Simulation summary

Crystal; Symmetry; System; Functional; Remark; Energy of substitution [eV]
PtIn2; Fm-3m; Rh substituting for In, 1 in 16; SCAN; doubtful: it includes the strain energy of another functional's geometry; 1.1
V5W4; P-3m1, trigonal; Nb_W (next to 8 V), 1 of 16 replaced; r2SCAN+SOC; doubtful: it includes the strain energy of another functional's geometry; 0.4
TaPd7; C2/m; Ag substituting for Pd (next to 8 Pd and 4 Ta), 1 in 28; r²SCAN; doubtful; 1.1
Sc2RuZn4; P4/nmm; Y substituting for Sc (10-fold site), 1 in 8; PBEsol; -; 0.8
TiCoSi4; R-3m, rhombohedral; Ni_Si (6-fold site), 1 of 16 replaced; PBEsol; -; 0.8
MgCoCrS4; Imma, orthorhombic; Bi_S (next to 2 Co, 1 Cr and 1 Mg), 1 of 16 replaced; SevenNet-l3i5 (machine-learned potential); -; 1.6
Ca4Bi2Sb; I-42d, tetragonal; In_Bi, 1 of 8 replaced; PET-OMAD-S (machine-learned potential); -; 1.2
Nb2CoNi3; P63/mmc, hexagonal; Fe_Co, 1 of 6 replaced; PBEsol; -; 0.0
L12 PdCu3; Pm-3m, cubic; In_Cu, 1 of 24 replaced; r²SCAN; doubtful; -0.7
zinc-blende BeSe; -; Co_Be, 1 of 16 replaced; PET-OMat-S (machine-learned potential); -; 1.9
V4AuC2S; P-6m2; Ni substituting for V (site 2 of 2), 1 in 16; PET-OMat-S (machine-learned potential); -; 1.6
Sn3PtS7Se; Cm, monoclinic; Sb_Sn (next to 6 S), 1 of 6 replaced; PET-OMat-S (machine-learned potential); -; 1.0